Relaxed structures from a DFT study of an ordered monolayer of the phosphonic acid C8H19O3P (R-PO(OH)2 → RPO3H* + ½ H2, R = octyl) on bare Ta(110)

They can include metastable forms, forms that only their symmetry keeps from distorting, and reference structures, such as a clean host or a free molecule. Many lattices were held, and may come from another functional. Learned potentials proposed many of the starting structures, and made any amorphous part.

A slab (16 C, 36 H, 6 O, 2 P and 20 Ta atoms), relaxed in rev-vdW-DF2 with the first 10 atoms held:
80
Lattice="6.6556 5.3786 0 -3.8032 2.6893 0 0 0 42" pbc="T T F"
Ta -1.902 1.345 1
Ta 0.951 1.345 1
Ta 0 4.034 1
Ta 2.852 4.034 1
Ta 1.902 6.723 1
Ta 0 0 3.329
Ta -0.951 2.689 3.329
Ta 1.902 2.689 3.329
Ta 0.951 5.379 3.329
Ta 3.803 5.379 3.329
Ta 0.933 1.331 5.635
Ta 0.002 4.052 5.615
Ta 2.858 4.052 5.628
Ta 4.741 6.705 5.642
Ta 1.905 6.727 5.66
Ta -0.934 2.663 7.759
Ta 1.869 2.727 7.911
Ta 0.931 5.392 8.007
Ta 3.804 5.374 8.132
Ta 2.853 8.031 8.146
O 1.846 2.462 10.09
O -3.448 2.6 10.236
O 0.601 5.251 10.19
O 3.79 5.488 10.233
H 0.365 2.707 10.454
O -0.603 3.039 10.531
P -0.683 4.614 10.745
P 3.391 6.705 11.093
H 1.362 6.053 11.214
O 2.051 6.413 11.881
H -1.103 1.343 12.051
C -2.106 1.524 12.465
C -0.854 4.966 12.503
H 2.977 3.38 12.58
H 1.912 1.984 12.752
H -2.148 2.579 12.782
H 0.151 3.23 13.333
H 1.144 4.704 13.304
H 4.327 4.934 13.342
C 0.126 4.323 13.488
C 4.298 5.987 13.668
H 3.296 6.177 14.092
H -0.286 0.699 14.285
C 5.366 6.209 14.74
C -0.292 4.622 14.93
H -1.335 1.883 15.083
H 3.411 3.026 15.06
H -1.306 4.207 15.103
H 1.579 6.924 15.622
H 0.784 2.982 15.852
H 1.663 4.516 15.861
C 5.246 5.284 15.948
C 0.657 4.072 15.994
H 4.221 5.347 16.366
H -3.177 2.921 16.601
C 6.262 5.617 17.04
H -0.567 1.275 17.389
C 0.15 4.349 17.41
H -0.871 3.929 17.511
H 0.035 5.441 17.547
H 2.646 6.327 17.892
C 2.426 7.357 18.236
H 1.132 2.695 18.407
H 2.053 4.199 18.443
C 1.028 3.789 18.529
H 5.204 4.635 18.657
H -2.228 2.44 18.892
C -3.24 2.369 19.333
H 0.316 0.696 19.694
C 0.469 4.101 19.918
H -0.563 3.709 19.985
H 0.38 5.197 20.032
H 3.724 5.762 20.18
C 3.439 6.775 20.511
H 1.376 2.433 20.997
H 2.33 3.931 21.048
H 2.447 6.702 20.987
C 1.303 3.531 21.064
H 4.159 7.09 21.283
H 0.864 3.778 22.043

A slab (16 C, 36 H, 6 O, 2 P and 20 Ta atoms), relaxed in rev-vdW-DF2 with the first 10 atoms held:
80
Lattice="6.6556 5.3786 0 -3.8032 2.6893 0 0 0 42" pbc="T T F"
Ta -1.902 1.345 1
Ta 0.951 1.345 1
Ta 0 4.034 1
Ta 2.852 4.034 1
Ta 1.902 6.723 1
Ta 0 0 3.329
Ta -0.951 2.689 3.329
Ta 1.902 2.689 3.329
Ta 0.951 5.379 3.329
Ta 3.803 5.379 3.329
Ta 1.907 6.729 5.607
Ta 4.74 6.71 5.594
Ta 0.953 1.347 5.661
Ta 0.009 4.037 5.667
Ta 2.857 4.025 5.662
Ta -0.967 2.587 7.813
Ta 0.963 5.485 7.894
Ta 1.94 2.667 7.962
Ta 3.77 5.431 8.044
Ta 2.841 8.011 8.032
O 0.31 2.72 9.653
O -0.115 5.218 9.792
O -3.5 2.656 10.204
O 3.432 5.47 10.267
P -0.081 3.892 10.601
H -2.281 3.433 10.697
H 4.608 4.478 10.935
P 2.985 6.737 11.029
O -1.476 3.694 11.28
O 1.49 6.722 11.537
H 2.025 3.705 11.668
C 1.001 3.87 12.045
H -1.656 1.32 12.223
H 0.972 4.878 12.481
C 3.949 6.795 12.543
H 0.533 1.829 12.659
H -2.81 2.425 12.976
C 0.613 2.831 13.111
H 3.558 4.732 13.117
H -0.384 3.079 13.515
C 3.619 5.726 13.587
H 2.636 2.585 13.835
H 2.63 5.93 14.035
H 5.676 5.525 14.181
C 1.634 2.802 14.252
H 1.703 3.813 14.698
C 4.698 5.694 14.668
H -2.549 3.466 14.925
H 4.77 6.689 15.148
H 4.418 3.633 15.248
C 1.318 1.793 15.359
C 4.474 4.627 15.733
H 0.317 2.005 15.781
H -0.444 4.299 16.051
H 3.49 4.783 16.215
H 2.745 7.141 16.317
C -1.447 4.488 16.483
C 5.566 4.611 16.8
H 2.408 2.813 16.923
H -1.762 2.455 17.169
H 5.626 5.61 17.274
H 1.497 5.242 17.402
C -1.71 3.475 17.598
C 1.543 6.241 17.877
H 1.099 0.975 18.044
H 0.345 3.325 18.24
H 4.356 3.708 18.344
H 3.605 6.076 18.492
C -0.646 3.508 18.696
C 2.618 6.238 18.962
H -0.597 4.529 19.117
H -0.922 1.475 19.449
H 2.668 7.241 19.425
H 2.341 4.174 19.623
C -0.879 2.51 19.828
C 2.387 5.19 20.05
H -1.83 2.71 20.348
H -0.072 2.559 20.576
H 1.436 5.367 20.579
H 3.195 5.202 20.799

A slab (16 C, 36 H, 6 O, 2 P and 20 Ta atoms), relaxed in rev-vdW-DF2 with the first 10 atoms held:
80
Lattice="6.6556 5.3786 0 -3.8032 2.6893 0 0 0 42" pbc="T T F"
Ta -1.902 1.345 1
Ta 0.951 1.345 1
Ta 0 4.034 1
Ta 2.852 4.034 1
Ta 1.902 6.723 1
Ta 0 0 3.329
Ta -0.951 2.689 3.329
Ta 1.902 2.689 3.329
Ta 0.951 5.379 3.329
Ta 3.803 5.379 3.329
Ta 0.013 4.031 5.617
Ta 2.831 4.013 5.591
Ta 0.962 1.335 5.674
Ta -1.895 1.363 5.662
Ta 1.896 6.737 5.661
Ta 3.732 5.334 7.772
Ta -0.887 2.756 7.89
Ta -3.77 2.704 8.011
Ta 0.981 5.308 8.018
Ta 1.897 2.731 8.084
O 5.037 5.497 9.57
O -2.244 2.553 9.79
O 0.867 5.665 10.185
O 2.148 2.605 10.288
P 4.501 6.58 10.548
H 2.269 6.041 10.664
H 0.823 3.252 10.915
P -0.309 5.138 11.028
O 3.128 6.193 11.208
O 0.045 3.657 11.435
H -0.08 1.394 11.709
C -1.107 1.137 12.007
H 5.565 5.441 12.266
H 3.116 4.34 12.4
C 3.3 3.275 12.617
H -1.792 3.005 12.88
H 2.357 2.873 13.036
C -1.599 1.967 13.197
H 1.591 6.132 13.198
C 0.632 5.797 13.634
H 4.091 6.942 13.551
H 0.76 4.728 13.881
H 0.386 2.335 13.952
C -0.584 1.965 14.338
H 3.99 4.97 14.638
H -0.4 0.923 14.67
C 4.142 3.907 14.906
H -1.177 3.858 15.202
H 3.177 3.567 15.333
C -1.005 2.815 15.535
H 2.392 6.827 15.559
H -1.982 2.459 15.92
C 1.421 6.501 15.981
H 1.002 3.144 16.266
H 1.56 5.445 16.28
C 0.025 2.8 16.663
H 4.749 5.71 16.903
H 0.19 1.757 16.995
C 4.892 4.656 17.212
H -0.524 4.705 17.537
H 3.913 4.331 17.619
C -0.36 3.66 17.865
H 3.117 7.61 17.927
H -1.335 3.317 18.265
C 2.136 7.281 18.323
H 1.652 3.988 18.576
H 2.277 6.231 18.64
C 0.684 3.634 18.982
H -1.186 1.122 19.222
H 0.856 2.588 19.296
C 5.571 5.445 19.538
H 4.569 5.145 19.901
H 0.106 5.525 19.907
C 0.291 4.477 20.195
H -2.872 2.958 20.351
H -0.632 4.094 20.661
C 6.58 5.338 20.68
H 1.079 4.474 20.965
H 2.852 6.989 21.044
H -0.359 0.594 21.533

A slab (16 C, 36 H, 6 O, 2 P and 28 Ta atoms), relaxed in rev-vdW-DF2 with the first 14 atoms held:
88
Lattice="8.5572 8.0679 0 -3.8032 2.6893 0 0 0 42" pbc="T T F"
Ta -1.902 1.345 1
Ta 0.951 1.345 1
Ta 0 4.034 1
Ta 2.852 4.034 1
Ta 1.902 6.723 1
Ta 4.754 6.723 1
Ta 3.803 9.412 1
Ta 0 0 3.329
Ta -0.951 2.689 3.329
Ta 1.902 2.689 3.329
Ta 0.951 5.379 3.329
Ta 3.803 5.379 3.329
Ta 2.852 8.068 3.329
Ta 5.705 8.068 3.329
Ta -1.897 1.359 5.65
Ta -0.005 4.026 5.629
Ta 2.867 4.048 5.634
Ta 0.941 1.335 5.651
Ta 1.912 6.725 5.658
Ta 4.74 6.702 5.662
Ta 3.802 9.412 5.67
Ta 5.67 8.084 7.747
Ta 1.911 2.689 7.791
Ta 0.967 5.358 7.801
Ta -0.011 0.008 8.072
Ta -0.943 2.732 8.12
Ta 3.782 5.326 8.142
Ta 2.867 8.03 8.124
O -0.894 2.568 10.206
O 8.309 8.133 10.228
O 2.726 8.187 10.207
O 3.965 5.206 10.287
H 5.42 9.582 10.859
P -0.961 1.233 10.957
P 5.315 5.032 11.032
H 2.502 5.764 11.005
O 6.079 8.912 11.237
O 1.73 6.211 11.474
H -1.936 4.174 11.863
H 1.148 3.079 12.118
H 4.938 7.011 12.206
C 1.204 2.057 12.538
C 5.2 5.992 12.541
C -0.2 1.435 12.568
H 3.536 8.966 12.732
H -0.172 0.435 13.038
H 4.345 5.602 13.123
H -0.885 2.054 13.177
H 0.077 4.883 13.413
C 2.677 8.716 13.383
H 3.132 3.759 13.735
H 2.883 7.715 13.802
C 1.778 2.087 13.955
C -0.636 5.398 14.084
H 6.155 8.047 14.052
H -1.992 3.74 14.35
C 6.374 7.061 14.505
H 1.076 2.631 14.619
H 4.72 9.944 14.735
H 1.979 5.422 15.091
H 5.5 6.826 15.144
C 3.821 9.859 15.378
C -0.141 5.34 15.529
H 1.261 6.991 15.485
H -1.105 1.223 15.73
C 1.252 5.919 15.764
H -0.15 4.283 15.864
H 3.961 8.924 15.952
H 2.937 3.174 16.183
C 7.573 8.365 16.328
H -2.644 3.132 16.601
H 3.849 5.909 16.807
H 6.664 8.296 16.957
C 0.245 0.44 17.225
C 1.711 5.764 17.216
H 3.1 7.442 17.314
H 0.126 2.585 17.405
H 1.705 4.691 17.481
C 3.095 6.352 17.48
H 0.97 6.244 17.883
H 5.083 10.311 17.884
C 0.213 1.71 18.077
H -1.437 4.595 18.38
H 3.424 6.172 18.516
H -0.704 1.713 18.693
C 1.438 1.875 18.975
H 1.385 2.803 19.565
H -2.275 3.724 19.682

A slab (16 C, 36 H, 6 O, 2 P and 28 Ta atoms), relaxed in rev-vdW-DF2 with the first 14 atoms held:
88
Lattice="8.5572 8.0679 0 -3.8032 2.6893 0 0 0 42" pbc="T T F"
Ta -1.902 1.345 1
Ta 0.951 1.345 1
Ta 0 4.034 1
Ta 2.852 4.034 1
Ta 1.902 6.723 1
Ta 4.754 6.723 1
Ta 3.803 9.412 1
Ta 0 0 3.329
Ta -0.951 2.689 3.329
Ta 1.902 2.689 3.329
Ta 0.951 5.379 3.329
Ta 3.803 5.379 3.329
Ta 2.852 8.068 3.329
Ta 5.705 8.068 3.329
Ta 0.931 1.328 5.638
Ta -0.008 4.028 5.589
Ta 3.824 9.451 5.622
Ta 2.862 4.04 5.668
Ta 1.908 6.71 5.699
Ta 4.766 6.729 5.694
Ta 6.637 9.42 5.653
Ta 1.933 2.611 7.825
Ta -0.972 2.716 7.827
Ta 2.912 8.17 7.813
Ta 0.918 5.257 7.908
Ta 3.793 5.353 8.005
Ta -0.01 0.056 8.138
Ta 5.645 8.181 8.114
O 5.395 5.272 9.646
O 2.273 5.497 9.709
O -0.238 0.257 10.285
O 5.757 8.013 10.29
P 2.037 6.78 10.55
H 4.168 7.392 10.821
H -2.527 2.407 10.991
P 6.999 8.507 11.07
H 3.643 3.715 11.175
O 3.345 7.158 11.357
O -1.788 1.951 11.498
H 1.188 4.318 11.836
C 0.773 6.445 11.77
H 3.812 9.306 12.298
H 4.499 4.632 12.439
C 0.962 5.135 12.546
H -1.131 4.628 12.62
C 7.22 7.598 12.607
H 5.109 7.154 12.82
H 1.829 5.222 13.229
H 8.027 8.107 13.167
C -0.298 4.777 13.335
C 5.965 7.403 13.466
H 0.173 2.677 13.554
H 2.682 8.055 13.936
H -0.588 5.629 13.981
H 5.704 8.345 13.98
H -2.2 2.894 14.208
C -0.138 3.525 14.195
H 4.031 5.769 14.487
C 6.135 6.266 14.477
C -1.417 3.158 14.947
H 0.684 3.683 14.921
C 4.845 5.927 15.225
H 3.131 9.204 15.201
H -0.866 1.113 15.416
H -1.793 4.05 15.485
H 1.509 6.522 15.474
H 4.527 6.79 15.841
C -1.244 2.012 15.943
H 5.248 9.446 15.965
H 2.872 4.168 16.062
C 1.17 7.37 16.101
H -0.458 2.283 16.676
C 6.03 9.729 16.696
C 3.678 4.293 16.813
H 1.969 7.529 16.852
H 0.327 4.876 16.971
H -2.906 2.566 17.206
H 6.574 7.682 17.233
H 3.352 5.123 17.47
H 1.689 2.467 17.605
C -0.002 5.698 17.634
C 6.213 8.605 17.715
H 5.269 8.368 18.232
C 2.503 2.613 18.336
H 0.802 5.822 18.383
H 6.952 8.887 18.484
H -1.187 4.365 18.902
H 2.176 3.396 19.041
